CaMg5N2Bi2 (I4/mmm, #139) | DFT-PBEsol | calculated electronic band gap 0.3 eV
Fr4Na4Te3Se (I4mm) | PET-MAD-S 1.6 (machine-learned potential) | lowest zone-center optical phonon frequency (negative if imaginary) 21.95 cm-1
Hf2Se3Te (Cm, #8) | r2SCAN+D3(BJ) | lowest zone-center optical phonon frequency (negative if imaginary) 56.21 cm-1
Tl2YLaS4 (P2/m, #10), +1.6% biaxial strain in the (001) plane | DFT-r2SCAN | lowest zone-center optical phonon frequency (negative if imaginary) 30.11 cm-1 | average ε∞ 6.319 | n∞ (orientational average) 2.514
RbKNaAs (P63mc), on the lattice of RbKNaSb | DFT-r2SCAN (remark: without LO-TO splitting) | highest optical phonon frequency at Γ 123 cm-1
W5V3 (Im-3m, #229) | PET-OMAD-S (machine-learned potential) | longitudinal sound speed in the polycrystalline material 4.911 km/s | aggregate shear-wave velocity VS 2.380 km/s | Debye temperature derived from elastic moduli 325.5 K
A15 Nb3Ge, -1.5% uniaxial strain along [001] | DFT-r2SCAN | density of states N(E) averaged over approximately EF ± 0.2 eV 1.231 states/eV per atom | strain energy -0.093 meV atom⁻¹ | longitudinal stress in uniaxial tension (+) or compression (−) -2.765 GPa
WMoPt2 (Cmmm) | PET-OMAD-S (machine-learned potential) (remark: without LO-TO splitting) | highest optical phonon frequency at Γ 191 cm-1